{"formula": "SiC", "sg": "P3m1", "xc": "HSE06", "elastic stiffness constant C33 [GPa]": 558.0, "elastic stiffness constant C44 [GPa]": 134.0, "polycrystalline Poisson's ratio ν (Hill average)": 0.179, "vL (polycrystal) [km/s]": 12.13, "polycrystalline shear wave velocity [km/s]": 7.583, "Debye temperature from elastic wave velocities [K]": 1133, "measured": "SiC (3C, F-43m): Debye temperature = 1200 K (quoted as acoustic-phonon Debye temperature, approximate); SiC (phase not stated): longitudinal speed of sound = 11.6 km/s, transverse speed of sound = 7485 m/s (ceramic); SiC (α (mainly 6H), P63mc): Poisson's ratio = 0.16 (ceramic, pressureless sintered with B, residual graphite, density 3.163 g/cm3, ultrasonic wave speeds)"}
{"formula": "Al2Ag2S3Te", "sg": "C2", "case": "+1.6% [001] uniaxial strain, lateral dimensions fixed", "xc": "HSE06", "CBM effective mass [m_0]": 0.22}
{"formula": "In2Al6N5As3", "sg": "P3m1", "xc": "PET-OMAD-S (machine-learned potential)", "remark": "without LO-TO splitting", "highest Γ-point phonon frequency [cm-1]": 737}
{"formula": "InAg2ScS4", "sg": "P2/m", "case": "cell parameters taken from ScAg2BiS4", "xc": "r2SCAN", "median optical excitation energy [eV]": 4.269}
{"formula": "RuIr3O8", "sg": "Immm", "xc": "PBEsol", "cell volume per atom [Å³/atom]": 10.5}
{"formula": "MoTiN2", "sg": "R-3m", "xc": "r2SCAN", "cell volume per atom [Å³/atom]": 9.8}
{"formula": "niobium", "case": "ε_[001] = -2%, uniaxial", "xc": "r2SCAN", "theoretical VBM–CBM gap [eV]": 0.00, "measured": "unstrained Nb (Im-3m): band gap = 0 eV (a metal, no gap)"}
{"formula": "GaRh2Sc", "sg": "Cmcm", "xc": "PBEsol", "theoretical VBM–CBM gap [eV]": 0.00}
{"formula": "Co3Fe5B8", "sg": "Cm", "xc": "PBEsol", "heat of formation [eV per atom]": -0.45}
{"formula": "Zr3NbN", "sg": "Pm-3m", "xc": "PET-OMat-S (machine-learned potential)", "heat of formation [eV per atom]": -0.70}
{"formula": "Cd6S2SeTe3", "sg": "Cm", "case": "-1% (001) biaxial strain", "xc": "r2SCAN", "longest Te–X distance (X = first-shell neighbor) [angstrom]": 2.872, "lattice strain Δd/d0 of the (001) planes [%]": 1.278}
{"formula": "AgPd2S4", "sg": "P2/m", "xc": "r2SCANh", "theoretical VBM–CBM gap [eV]": 0.59}
{"formula": "CuPdAu2In", "sg": "P3m1", "xc": "LDA", "theoretical VBM–CBM gap [eV]": 0.00}
{"formula": "Al2Cr3NbC2", "sg": "P3m1", "xc": "SevenNet-l3i5 (machine-learned potential)", "K0 [GPa]": 164}
{"formula": "TiZrSe3Te", "sg": "Cm", "xc": "rev-vdW-DF2", "cell volume per atom [Å³/atom]": 24.7}
{"formula": "Ca2Sr2SiGe", "sg": "Imma", "case": "+1.5% (001) biaxial strain", "xc": "PBEsol", "CBM effective mass [m_0]": 0.31}
{"formula": "IrSbS", "sg": "P21/c", "xc": "PBEsol", "theoretical Eg (direct) [eV]": 1.037}
{"formula": "antifluorite lithium selenide", "xc": "LDA", "G_Hill [GPa]": 28.54, "isotropic Young's modulus in the Voigt–Reuss–Hill (VRH) scheme [GPa]": 68.37, "elastic stiffness constant C11 [GPa]": 74.87, "elastic stiffness constant C12 [GPa]": 19.16, "elastic stiffness constant C44 [GPa]": 29.00}
{"formula": "SnGe12Pb3", "sg": "Pm", "xc": "SCAN", "average DOS within approximately ±0.4 eV of the Fermi level [states/eV per atom]": 0.103}
{"formula": "Hg4ZnSeTe4", "sg": "R3m", "xc": "PBEsol", "cell volume per atom [Å³/atom]": 32.1}
{"formula": "AlFe4VSi2", "sg": "R3m", "case": "R3m-ordered, unlike-pair fraction 50%", "xc": "MACE-MPA-0 (machine-learned potential)", "energy relative to the R-3m ordering with 100% unlike pairs [meV per atom]": 5.222}
{"formula": "PdHf2N", "sg": "Cmcm", "case": "ε_[100] = +3%, uniaxial", "xc": "MACE-MPA-0 (machine-learned potential)", "total energy per atom referenced to zero strain [meV per atom]": 8.647, "axial stress under uniaxial loading (tensile positive) [GPa]": 6.090}
{"formula": "PtMnS4", "sg": "C2/m", "xc": "r2SCAN+rVV10", "volumetric mass density [g/cm^3]": 5.570, "mean nearest-neighbor separation [angstrom]": 2.359, "cell parameter a [angstrom]": 12.42, "b lattice parameter [angstrom]": 3.462, "unit cell dimension c [angstrom]": 5.958, "interaxial angle β in the conventional cell [°]": 118.3}
{"formula": "Pb2GaLa6", "sg": "Amm2", "xc": "SevenNet-l3i5 (machine-learned potential)", "remark": "doubtful: it relaxed to a cell whose proportions differ from the given one's by over 8%", "heat of formation [eV per atom]": -0.50}